DFT results

HSE run on c-boron nitride, B-site Co, charge +1, spin 1/2, about Cs symmetry, nucleus: N with 3 B at 1.56 to 1.57 Å and 1 Co at 1.75 Å, 1.75 Å from the atom with the most spin, mean of 2 alike finished: isotropic ¹⁴N hyperfine coupling a = -3.17 MHz, axial ¹⁴N hyperfine coupling b (A∥ = a + 2b) = -3.71 MHz, quadrupole coupling eQVzz/h of ¹⁴N = 2.11 MHz, field-gradient asymmetry η = 0.13, net spin on the atom (in its Voronoi cell) = -0.047 electrons, net s spin on the atom (in its PAW sphere) = -0.002 electrons
HSE run on m-hafnium(IV) oxide, Hf-site Si adjacent to Hf-site W, charge -1, spin 1/2, about C1 symmetry, nucleus: O with 1 W at 2.06 Å and 2 Hf at 2.09 to 2.14 Å, 2.06 Å from the atom with the most spin (remark: may be spin-contaminated) finished: net p spin on the atom (in its PAW sphere) = 0.001 electrons
r²SCAN run on amorphous In-Ga oxide (In:Ga = 2:1), O atom (bonded to 3 In and 1 Ga; 3.54 Å from the defect) at interstitial H (charge +1; as a hydroxyl; nearest metals In at 2.3 Å, In at 2.6 Å, In at 2.7 Å, In at 2.7 Å and Ga at 3.0 Å) (remark: such values missed their lab check; a learned potential made the glass) finished: quadrupole coupling C_Q of ¹⁷O = 2.73 MHz, field-gradient asymmetry η = 0.69
one-shot HSE06 on r2SCAN+rVV10 orbitals and geometries run on unsupported 5-cation-layer Hf0.5Zr0.5O2 (211) slab cleaved from the antipolar Pbca phase, clean film at a biaxial strain of +3%, Hf planes alternating with Zr planes, indexed to a 10.0 × 5.2 × 5.1 Å bulk cell (remark: not checked against measurements) finished: energy of the equally strained crystal that it was cut from relative to the bulk monoclinic (P21/c) phase without strain = 125.6 meV per cation
RPBE//rev-vdW-DF2 run on AlH3F* + ZrF3* → ZrHF3* + AlH2F* on the Al-terminated D023 ZrAl3(110) surface (remark: this method puts whole depositions too far uphill) finished: reaction energy (each species adsorbed separately) = -0.71 eV
rev-vdW-DF2 run on hydroxylated α-Al2O3(0001), with 15.3 bridging OH per nm², band of the bend of OH bonded to two Al (the highest in wavenumber of 4 such; one mode per cell) at the reacting site after the step O-SiMe3* + ZnEt2 → O-ZnEt* + SiMe3Et (earlier: SiMe3(NMe2) binds at O-H and loses NMe2 as HNMe2), 1.4 nm² cell (remark: such values missed their lab check in r2SCAN+rVV10; the product may have lower forms) finished: harmonic wavenumber = 974 cm-1
transition-state theory on ωB97M-V//r2SCAN+rVV10 run on hydroxyl-terminated hexagonal La2O3(0001) with a surface OH density of 10.0 nm⁻², reaction O-H* + SiH3(NiPr2) → O-SiH3* + HNiPr2 (first ligand exchange), 1.20 nm² supercell (remark: r2SCAN+rVV10 missed its lab check on barriers; a higher saddle may lie on the way) finished: log10 of the rate constant of crossing the barrier in s⁻¹ (from the adsorbed state, 100 °C) = 10.0, log10 of the rate constant of crossing the barrier in s⁻¹ (from the adsorbed state, 200 °C) = 10.6, log10 of the rate constant of crossing the barrier in s⁻¹ (from the adsorbed state, 300 °C) = 11.0, log10 of the rate constant of crossing the barrier in s⁻¹ (from the adsorbed state, 400 °C) = 11.3
HSE run on m-zirconium(IV) oxide, O-site N adjacent to Zr-site Ti, most stable geometry for each charge state (remark: not checked against measurements) finished: lowest principal value of the elastic dipole (positive if it expands the crystal) (charge +3, Fermi level at the valence band top) = -6.9 eV, middle principal value of the elastic dipole (positive if it expands the crystal) (charge +3, Fermi level at the valence band top) = 1.2 eV, highest principal value of the elastic dipole (positive if it expands the crystal) (charge +3, Fermi level at the valence band top) = 8.3 eV
PBE0-D3(BJ)/SMD//B3LYP-D4 run on wet-etch step in which aqueous H2O2 breaks the Ge-O bond of the SiGe cluster model GeH(SiH3)2-OH while keeping its own O-O bond, 3 more waters included explicitly, 1 mol dm⁻³ etchant, proceeds directly with no adduct (remark: this method missed its lab check) finished: Gibbs energy barrier at 25 °C (largest rise from the reactants or any minimum reached first) = 81.5 kJ/mol, log10 of the Eyring rate per bond in s⁻¹ (25 °C, 1 mol/L of etchant) = -1.5
harmonic transition-state theory on rev-vdW-DF2 run on reaction MoCp(CO)2(NO)* → MoCp(CO)(NO)* + CO* on Mo(321) precovered with 10.8 H per nm², supercell area of 1.67 nm² (remark: this method missed its lab check on clean surfaces' barriers; an adsorbed state may be short-lived; may be too fast, as any rise to the separated fragments isn't counted) finished: log10 of the forward rate constant in s⁻¹ (200 °C) = 8.5, log10 of the forward rate constant in s⁻¹ (300 °C) = 9.3, log10 of the forward rate constant in s⁻¹ (400 °C) = 9.9
RPBE//rev-vdW-DF2 run on Rh(hfac)(CO)* → Rh(CO)* + hfac* on the Rh(100) surface, hfac: hexafluoroacetylacetonate finished: activation barrier from the adsorbed reactant = 1.03 eV
harmonic transition-state theory on RPBE//rev-vdW-DF2 run on bond scission of adsorbed BF3 that gives BF2* and F* on platinum (111) finished: log10 of the backward rate constant in s⁻¹ (300 °C, per site at unit coverages) = 10.5, log10 of the reaction probability per collision from the gas (300 °C) = -18.7
r2SCAN ΔSCF on HSE06 geometries run on amorphous Al2O3 on the (-201) surface of β-Ga2O3, Ga atom (bonded to 5 O at 1.81 to 2.09 Å; 2.5 Å from the defect's centre; 0.1 Å into the β-Ga2O3 from the interface) at interstitial H (charge +1; 0.1 Å into the amorphous Al2O3 from the interface) in a stack (remark: atoms' shifts narrowly missed their lab check; one small model of the interface; the glass has partly ordered) finished: core-level Ga 2p binding-energy shift (relative to the same atom without the defect) = 0.78 eV
r2SCAN+rVV10 run on Hf(NEtMe)4 adsorbed on bare wurtzite ZnO(10-10), 0.54 intact molecules per nm² finished: net Bader charge on the adsorbate = 0.23 e, vacuum level shift on adsorption = -0.82 eV
rev-vdW-DF2 run on SiH2I2(ads) → SiH2I(ads) + I(ads) on tetragonal MoSi2(112) (Si termination, I precoverage 5.6 nm⁻²), supercell area of 1.24 nm² (remark: the barrier may be far too high, as the path may not begin at the reactant's lowest pose; the surface itself rearranges; the layer rearranges into a higher form than its reference, and a lower one may exist; the search may have missed a lower arrangement of the layer) finished: Si-I distance in the transition state (breaking bond) = 3.05 Å, magnitude of the transition state's imaginary frequency (rigid slab) = 92 cm-1, net Bader charge on the adsorbate in the transition state = -0.24 e, zero-point correction to the forward barrier = -0.05 eV
r2SCAN+rVV10 run on TeO2 (amorphous), reaction Te-O + HF → Te-F + H-O of one molecule with one Te-O bond, in the final state of the reaction at Te in 4-fold O coordination, cleaving a typical 1.99 Å bond to O that linked 2 Te at an angle of 126° (remark: a learned potential made the glass; other bonds change too; the molecule splits at another bond first; the attacked bond doesn't fully break) finished: Bader charge of the attacked Te = 2.42 e, Bader charge of the leaving O = -1.21 e, Bader charge of the molecule's F = -0.76 e, Bader charge of the transferred H = 0.66 e